Computed values

* SmAuSn (space group No. 186): hybrid DFT (HSE06) intrinsic a-axis conductivity normalised by the relaxation time τ at room temperature 61 ×10¹⁸ per Ω m s, intrinsic a-axis conductivity normalised by the relaxation time τ at 600 K 64 ×10¹⁸ per Ω m s, intrinsic a-axis conductivity normalised by the relaxation time τ at 900 K 68 ×10¹⁸ per Ω m s, undoped electrical conductivity over relaxation time along the c axis at room temperature 21 ×10¹⁸ per Ω m s, undoped electrical conductivity over relaxation time along the c axis at 600 K 22 ×10¹⁸ per Ω m s, undoped electrical conductivity over relaxation time along the c axis at 900 K 25 ×10¹⁸ per Ω m s
* In2Se5 (space group Cc): r2SCAN+SOC relaxation-time-normalized electrical conductivity of the undoped crystal at 900 K 0.00098 ×10¹⁸ per Ω m s
* Ca3Al2P4 (space group C2/c): HSE06+SOC relaxation-time-normalized electrical conductivity of the undoped crystal at 900 K 2.9e-05 ×10¹⁸ per Ω m s
* CdZn2Te3 (space group No. 9): r2SCAN+SOC conductivity-to-relaxation-time ratio (undoped, most conductive direction, 900 K) 0.0011 ×10¹⁸ per Ω m s, σ2/τ (undoped, 900 K) 0.0011 ×10¹⁸ per Ω m s, σ/τ (no doping, third principal direction, T = 900 K) 0.0011 ×10¹⁸ per Ω m s